Calculated properties

KFe2S3 [Cmcm] by r2SCAN+SOC -> MAE/V 0.10 MJ/m³, magnetic anisotropy energy (MAE) 0.044 meV per magnetic atom